First-principles data

Task: estimate the GGA-PBEsol result for Cd2HgS2Te [#44].
Answer: formation energy from the elements -0.41 eV per atom

Task: estimate the GGA-PBEsol result for BeHg4STe4 [#44].
Answer: formation energy from the elements -0.16 eV per atom

Q: What does HSE06 hybrid DFT give for BaSrCd4Ag2Zn2 [Amm2]?
A: The formation energy from the elements is -0.23 eV per atom.

Q: What does LAK give for ScHfP2 [R-3m]?
A: The formation energy from the elements is -1.48 eV per atom.

Task: estimate the rMS-RPBEl result for AlInGa2N2As2 [Pm].
Answer: formation energy from the elements -0.19 eV per atom

Task: estimate the MACE-MPA-0 (machine-learned potential) result for ordered LaTa1.5Nb0.5Ir2 [#21].
Answer: formation energy from the elements -0.61 eV per atom

Task: estimate the MS-PBEl result for monoclinic AlNbO4 (remark: doubtful: it includes the strain energy of another functional's geometry).
Answer: formation energy from the elements -2.83 eV per atom

Q: What does SevenNet-l3i5 (machine-learned potential) give for ordered BaMg0.75Zn0.25Ge [#121]?
A: The formation energy from the elements is -0.53 eV per atom.

Q: What does MACE-MPA-0 (machine-learned potential) give for ScHf2NbO8 [#82]?
A: The formation energy from the elements is -3.40 eV per atom.

Task: estimate the r2SCAN meta-GGA result for InGa4As3NSb [#8].
Answer: formation energy from the elements -0.29 eV per atom

Task: estimate the GGA-PBEsol result for BaCaCu [I4mm].
Answer: formation energy from the elements 0.04 eV per atom

Q: What does DFT-LDA give for SnTi2Se6 [#148] (remark: doubtful: it includes the strain energy of another functional's geometry)?
A: The formation energy from the elements is -0.79 eV per atom.

Task: estimate the DFT-LDA result for K3Ag2AuCl6 [#12] (remark: doubtful: it includes the strain energy of another functional's geometry).
Answer: formation energy from the elements -1.16 eV per atom

Q: What does r2SCAN meta-GGA give for Zr2TiVN4 [#139] (remark: not the ground state; doubtful)?
A: The formation energy from the elements is -1.76 eV per atom.

Q: What does r2SCAN meta-GGA give for Al2TeSe4 [I4/m]?
A: The formation energy from the elements is -0.73 eV per atom.

Task: estimate the r2SCAN meta-GGA result for LaNiSn [#194] (remark: doubtful: it relaxed to a cell whose proportions differ from the given one's by over 8%).
Answer: formation energy from the elements -0.60 eV per atom

Q: What does LAK give for HfV2Al2In2 [#44] (remark: doubtful: it includes the strain energy of another functional's geometry)?
A: The formation energy from the elements is -0.08 eV per atom.

Q: What does WC give for MgSiAsP [#24]?
A: The formation energy from the elements is -0.35 eV per atom.

Q: What does DFT-LDA give for Ca2CdAl7 [P4mm]?
A: The formation energy from the elements is -0.24 eV per atom.

Task: estimate the PET-OMat-S (machine-learned potential) result for CaPt3Si [#107].
Answer: formation energy from the elements -0.94 eV per atom

Task: estimate the HSE06 hybrid DFT result for In2GaP3 [R3].
Answer: formation energy from the elements -0.37 eV per atom

Task: estimate the TM result for TiHf2CN2 [#107].
Answer: formation energy from the elements -1.60 eV per atom

Task: estimate the MACE-MPA-0 (machine-learned potential) result for ordered Mg0.5Cd0.25Zn0.25Se [#38].
Answer: formation energy from the elements -0.95 eV per atom

Task: estimate the PET-MAD-S 1.6 (machine-learned potential) result for CsN3 [#123].
Answer: formation energy from the elements -0.23 eV per atom
Experimentally, CsN3 (I4/mcm) has a formation enthalpy of -2.4 kcal/mol (298 K).